Computed values

ωB97X-D3(BJ) gives gaseous SiH3(NHMe)⁺ (doublet, cation of: (methylamino)silane) a highest Hirshfeld spin population on one lone H on the central Si of 0.04 and a Hirshfeld spin population on the methylamido ligand of 0.90. ωB97X-D3(BJ) gives gaseous SiH2(OMe) (name: dihydrido(methoxo)silicon) a highest Hirshfeld spin population on one lone H on the central Si of 0.07 and a Hirshfeld spin population on the methoxo ligand of 0.12.